Calculations on Hf2Hg2B3 in R-3m with r²SCAN yield a volume of 14.1 Å³ per atom. With r2SCAN+U, we obtain for Ni16Si7PoO32 in R3m, no. 160 a volume of 9.8 Å³ per atom. Calculations on KSr4Al3(BO3)6 in R-3, no. 148 with r²SCAN yield a volume of 11.1 Å³ per atom. With r²SCAN, we obtain for KCa2Ta3O10 in P2_1/c, no. 14 a volume of 13.8 Å³ per atom.